First-principles data

Formula	Space group	Method	Mean O 1s BE (with core hole) [eV]	Site-to-site spread in O 1s binding energy (max − min) [eV]
triclinic Ba₈Fe₇GaSi₄O₂₈	P1, no. 1	r2SCAN, with a core hole	529.02	2.10
cubic BaAu₆O₄	Fm3̄m, no. 225	r2SCAN, with a core hole	530.32	0.00